DFT results

At the PBEsol on HSE06 geometries level, H_i–F_O in disilicon dinitride oxide (Cmc2_1) (charge -1, spin 1/2, about Cs symmetry, nucleus: Si with 1 O at 1.64 Å and 3 N at 1.72 to 1.73 Å, 3.07 Å from the atom with the most spin, mean of 2 alike) (remark: this charge is never the stable one; the isotropic part lacks core polarization) shows an A_iso(²⁹Si) of -25.9 MHz and a ²⁹Si anisotropic HFCC A_aniso (A∥ = A_iso + 2A_aniso) of -1.38 MHz.
According to RPBE//rev-vdW-DF2, the reaction Ru(Me-amd)(CO)* → Ru(CO)* + Me-amd* on Ru(10-15) (Me-amd: N,N'-dimethylacetamidinate) has a transition-state energy relative to the adsorbed reactant of 0.61 eV.
According to B3LYP-D4/C-PCM, the second intermediate in the aqueous cleavage of the Si-N bond of Si(NH2)2F-NHSiH3 (a cluster model of silicon nitride) by HF2⁻ (4 further explicit waters, etchant at 1 mol/L, associative path; at this point: adduct) has a Si–N distance to the leaving group of 1.720 Å.
According to CCSD(T)//ωB97X-D3(BJ), the gas-phase dissociative electron attachment e⁻ + Et2O → CH3CHOCH2CH3 + H⁻ (parent molecule: diethyl ether) (remark: not checked against measurements) has a minimum energy thermochemically required for the reaction at 0 K of 3.31 eV.
According to HSE06-D3(BJ)//r2SCAN+rVV10 with a ωB97M-V cluster correction, the etch step (*N)2(*NH)SiF + HCl(g) + NH3(g) → (*N)2SiClF···*NH2 + NH3(g) (HCl adding across the Si-N back bond (to *NH), with NH3 as the proton's relay) on (0001) face of beta-Si3N4 carrying 6.0 NH2 and 6.0 NH groups per square nanometer (1.50 nm² cell) (remark: not checked against measurements) has a ΣE(isolated products) − ΣE(isolated reactants) of 0.81 eV, a final-state energy relative to the separated reactants (products still adsorbed) of 0.40 eV and an energy required to desorb the volatile reaction product of 0.41 eV.
At the DFT-LDA level, O-substituted wurtzite Al0.67Sc0.33N (anion-site fraction 12.5%) with compensating cation vacancies (cation-site fraction 4.17%) (stress-free, one quasi-random Al30Sc16N42O6 cell, uniform polarization reversal through the layered hexagonal structure) shows a spontaneous polarization P_s (half the switched charge along c) of 99.2 μC/cm2.
According to DD-PBE0, nitrogen substituting for oxygen in amorphous indium gallium zinc oxide (In:Ga:Zn = 3:2:1) (at an O site originally bonded to Ga at 1.85 Å, Ga at 1.97 Å, In at 2.25 Å, In at 2.63 Å, Fermi level at the conduction band minimum, against ½N2 and ½O2) (remark: a learned potential made the glass; not checked against measurements, and a related check on crystals missed; a single hole may be bound too weakly; one site in one model) has an E_form, charge state 0 of 4.58 eV.
At the transition-state theory on r2SCAN+rVV10 level, the reaction H2 → H* + H* on clean Pt(111) surface (1.07 nm² cell, gas at 10 Pa) (remark: this method missed its lab check on barriers; assumes that the H is carried off; its electronic state is in doubt; no saddle was found) shows a log10 of net reaction events per site per second at 150 °C, disregarding competing reactions of 5.3, a log10 of net reaction events per site per second at 250 °C, disregarding competing reactions of 5.2, a log10 of net reaction events per site per second at 350 °C, disregarding competing reactions of 5.2 and a log10 of net reaction events per site per second at 450 °C, disregarding competing reactions of 5.1.
According to hybrid DFT (HSE06), H_i–V_Si in zinc-blende Si0.5Ge0.5 (an ordered alloy, charge 0, spin 1/2, about Cs symmetry, nucleus: Ge with 3 Si at 2.39 to 2.40 Å, with the most spin) (remark: the isotropic part lacks core polarization) has a germanium-73 hyperfine tensor eigenvalue closest to zero of -133 MHz, a ⁷³Ge hyperfine principal value A_2 (ordered by magnitude) of -133 MHz and a largest-magnitude principal value of the ⁷³Ge hyperfine tensor of -199 MHz.
At the transition-state theory on r2SCAN+rVV10 level, the reaction [C5H7O2]* + Zr(NMe2)4 → NMe2* + [C5H7O2]Zr(NMe2)3* (Zr(NMe2)4 = tetrakis(dimethylamido)zirconium) at a full inhibitor layer of acetylacetone (enol) (bound by Hacac → C5H7O2* + ½ H2; 3.4 per nm²) on bare TiN(100) (1.78 nm² cell, gas at 10 Pa) (remark: not checked against measurements; from a constrained structure, not a true saddle; with estimated vibrations) shows a log10 of the reaction probability per surface collision at 250 °C of -42.2.
According to rev-vdW-DF2, C adatoms on the mixed Ru–Si-terminated (110) surface of CsCl-type RuSi (0.97 nm² cell) (remark: the surface itself rearranges; lies above a mixture of thinner and denser layers in rev-vdW-DF2) has a work function at a coverage of 12.3 per nm² of 4.98 eV and a q_Bader per adsorbate (average, 12.3 nm⁻²) of -1.70 e.
At the RPBE//rev-vdW-DF2 level, the reaction Ir(Me-amd)(CO)* → Ir(CO)* + Me-amd* on Si-terminated IrSi(011) (axes b < a < c) (Me-amd: N,N'-dimethylacetamidinate) shows a transition-state energy relative to the adsorbed reactant of 0.64 eV.
According to r2SCAN+rVV10, an Al atom (in AlCl2; bonded to 2 Cl, and to Si of the surface) of reacted AlMeCl2 (split into AlCl2 (on Si) and CH3 (on Si)) on p(2×2) asymmetric-dimer reconstruction of clean Si(100) (coverage 0.85 per nm²) (remark: other products may be lower) has a shortest Al–Cl bond length of 2.09 Å, a longest Al–Cl bond length of 2.11 Å, a length of the Al-Si bond to the substrate of 2.39 Å and a z coordinate relative to the highest non-hydrogen atom of the slab without adsorbate of 1.5 Å.
At the DFT (r2SCAN) level, an unsupported (100) film with a thickness of 0.77 nm, made of iridium (Fm-3m) (4 atomic layers, with 6.7 N atoms/nm² adsorbed in an ordered layer on the top face, 300 K, current along [011]) (remark: not checked against measurements) shows a ballistic conductance divided by width (G_b/W) of 11.4 G₀/nm, a Sharvin conductance per unit cross section G_Sh/A of 1.14 ×10¹⁵ S/m², a (G_bal/A)/(G_bal/A)_bulk of 0.570, a σ/σ_bulk in the constant relaxation time approximation with τ = τ_bulk of 0.396 and a fraction of the adsorbate-free film's ballistic conductance along the same lattice direction of 0.515.
According to hybrid DFT (HSE06), F on O's site next to a vacancy of In in bixbyite In2O3 (Ia-3) (charge -1, spin 1/2, on the In site with 6 O at a mean 2.19 Å, about C1 symmetry, nucleus: In with 6 O at 2.08 to 2.22 Å, 2.17 Å from the atom with the most spin) (remark: this charge is never the stable one; the isotropic part lacks core polarization) has a ¹¹⁵In HFC tensor principal value closest to zero of -101 MHz, a principal ¹¹⁵In hyperfine coupling constant of intermediate magnitude of -103 MHz and a principal ¹¹⁵In hyperfine coupling constant of largest magnitude of -111 MHz.
At the r2SCAN + a Boltzmann size-effect model level, Li2RhAl (F-43m) ((001) top surface, current in that plane and perpendicular to [110], single crystal with fully diffuse surfaces) (remark: not checked against measurements; its bulk resistivity comes from a calculation that missed its lab check) shows a film resistivity ρ at t = 5 nm, T = 295 K of 17.8 μΩ cm, a film resistivity ρ at t = 10 nm, T = 295 K of 12.8 μΩ cm and a film resistivity ρ at t = 20 nm, T = 295 K of 10.0 μΩ cm.
At the DFT (r2SCAN) level, the Mg_Si defect in 4H-silicon carbide (4H polytype, charge -2, on the Si site with 4 C at 1.88 to 1.89 Å) (remark: such values missed their lab check; the frozen core may make Si's shifts 10 to 20% too large) shows a mean Si 2p BE shift vs. defect-free bulk in the initial-state approximation (9 atoms 3.1 Å from the defect centre, lower-valued of 2 groups at this distance) of -0.97 eV and an initial-state ΔE_B(Si 2p) w.r.t. perfect crystal (avg. of 2 atoms at r = 3.1 Å from defect center, higher-valued of 2 site types at this r) of -0.92 eV.
According to HSE06 (relaxed in HSE06), substitutional F on the O site in amorphous In-Ga-O (In:Ga = 2:1) (at an O site originally bonded to Ga at 1.87 Å, Ga at 1.89 Å, In at 2.41 Å, In at 2.47 Å) (remark: a learned potential made the glass; not checked against measurements; one site in one model) has a trap depth E_c − E_t (+/-) of -0.42 eV.
At the r2SCAN+rVV10 level, rock salt Al0.67Sc0.33N with Ti on 12.5% of the cation sites and compensating vacancies on 4.17% of the cation sites (stress-free, one quasi-random Al24Sc16Ti6N48 cell) (remark: this method missed its lab check) shows an energy relative to the wurtzite-type (B4) structure of -2.8 meV per formula unit.
At the transition-state theory with Eckart tunneling on PW6B95-D3(BJ)//ωB97X-D3(BJ) level, the gas-phase ligand exchange SiH3N(CH3)2 + SiCl4 → SiH2ClN(CH3)2 + SiHCl3 (remark: not checked against measurements) shows a common logarithm of the high-pressure limiting rate coefficient in cm³ molecule⁻¹ s⁻¹ at 100 °C of -33.3, a common logarithm of the high-pressure limiting rate coefficient in cm³ molecule⁻¹ s⁻¹ at 200 °C of -29.5, a common logarithm of the high-pressure limiting rate coefficient in cm³ molecule⁻¹ s⁻¹ at 300 °C of -27.0 and a common logarithm of the high-pressure limiting rate coefficient in cm³ molecule⁻¹ s⁻¹ at 400 °C of -25.2.
According to LAK on r2SCAN geometries, an O atom (bonded to 1 In and 3 Zn; 3.75 Å from the defect) at interstitial H (charge -1; as a hydroxyl; nearest metals Zn at 2.4 Å, In at 2.5 Å, Zn at 2.6 Å, In at 2.6 Å and Zn at 2.8 Å) in amorphous InZnO_x (In/Zn = 1/3) (remark: such values missed their lab check; a learned potential made the glass; metals trap two of the electrons, and in HSE06 such forms are almost never as stable as charge +1; includes a lasting rearrangement of the glass) has a ¹⁷O quadrupolar coupling constant C_Q of 3.49 MHz.
According to r2SCAN on HSE06 geometries, Si on Hf's site in HfO2 (Pca21) (charge -1, spin 1/2, about C1 symmetry, nucleus: Hf with 7 O at 2.10 to 2.25 Å, 3.28 Å from the atom with the most spin) (remark: the electron may be partly the host's own; the isotropic part lacks core polarization) has an isotropic component of the ¹⁷⁷Hf hyperfine tensor of 10.4 MHz and a ¹⁷⁷Hf anisotropic hyperfine parameter b (A∥ = a + 2b) of 0.73 MHz.
At the PW6B95-D3(BJ)//ωB97X-D3(BJ) level, the gas-phase reaction Si(CH3)3(N(CH3)2) + Si(NH2)4 → Si(CH3)3(NH2) + Si(NH2)3(N(CH3)2) (second reactant: a molecular model of an amino group; surface modeled: silicon nitride) (remark: not checked against measurements) shows an enthalpy of the singlet transition state for step 2 of 2 relative to the separated reactants at 298 K of 100.5 kJ/mol.
According to r2SCAN with HSE06 band edges, the P_Zn defect in zinc orthostannate (P4_122) (on the 4c site with 4 O neighbours at a mean 1.99 Å, with the pure elements as reservoirs) (remark: an unsure finite-size correction; not checked against measurements) has an E_form (E_F at midgap) of -2.50 eV and a most stable charge state with the Fermi level at midgap of 3 e.
At the r2SCAN on r2SCAN+rVV10 geometries level, 2H-WS2 (P63/mmc) containing 2.3×10²¹ cm⁻³ substitutional Ta_W defects (12.5% of W sites) (bulk layered crystal, periodic array of neutral dopants, at the undoped r2SCAN+rVV10 lattice, no spin-orbit coupling) (remark: not checked against measurements) shows a hole–dopant coupling strength (RMS matrix element × cell volume, Δk = 1.14 Å⁻¹, 0.96 eV from the VBM) of 81 eV Å³.
According to RPBE on r2SCAN geometries, the Cu_i defect in tantalum diboride (P6/mmm) (remark: not checked against measurements; it pushes an atom of B off its site) has a solution energy of Cu relative to bulk Cu of 5.73 eV.
At the PBE0-D3(BJ) level, gaseous GaMe2(NiPr2) shows a dipole moment of 0.22 D, a HOMO energy, E_HOMO of -5.95 eV, a calculated HOMO–LUMO gap of 5.63 eV, a ZPE correction to the electronic energy of 700.3 kJ/mol, a S°(298 K) of 515 J/(mol K) and a harmonic wavenumber of the most intense infrared absorption of 1225 cm-1.
According to HSE06 on r2SCAN geometries, an O atom (bonded to 3 In and 1 Zn; 3.24 Å from the defect) at an O vacancy (charge 0; the missing O was bonded to 3 In; nearest metals In at 1.6 Å, In at 2.0 Å, In at 2.3 Å, In at 3.6 Å and In at 3.6 Å) in amorphous InZnO_x (In/Zn = 2/1) (remark: such values missed their lab check; a learned potential made the glass; it may ionize in a larger cell) has a ¹⁷O quadrupolar coupling constant C_Q of -3.00 MHz.
According to r2SCAN+rVV10//rev-vdW-DF2, adsorbed layer of B atoms on Ni(111) (0.85 nm² cell) (remark: not checked against measurements; the surface itself rearranges; may be far too high, as forms that rebuild the surface were set aside; the thin slab's top layer has slid) has an E_f per adsorbate at 15.3 nm⁻² (average, referenced to BH3(g) and H2(g)) of -1.17 eV.
At the optB88-vdW//rev-vdW-DF2 level, CH* → C* + H* on Co(0001) (remark: the same calculation in rev-vdW-DF2 missed its lab check) shows a transition-state energy relative to the adsorbed reactant of 1.09 eV.
At the rev-vdW-DF2//r2SCAN+rVV10 level, the reaction [C2H5O]* + Hf(MeCp)2Me(OMe) → Me* + [C2H5O]Hf(MeCp)2(OMe) (Hf(MeCp)2Me(OMe) = methoxo(methyl)bis(methylcyclopentadienyl)hafnium) at a full inhibitor layer of ethanol (bound by EtOH → C2H5O* + ½ H2; 6.7 per nm²), less one molecule per cell, on clean W(110) surface (1.48 nm² cell) (remark: not checked against measurements; a higher saddle may lie on the way; an inhibitor lifts off the surface, over an unknown barrier; includes a rearrangement of the surface; the reference layer relaxed to a lower form; the top may be a constrained point on the way into the layer) shows a saddle-point energy relative to the isolated reactants of 2.17 eV.
At the scalar-relativistic ωB97M-V level, an isolated pair of neutral Cr and La atoms (lowest electronic state found, head-on collision, by centre-of-mass energy) (remark: not checked against measurements) shows an internuclear separation at closest approach for E = 1000 eV of 0.615 Å and an internuclear separation at closest approach for E = 3000 eV of 0.442 Å.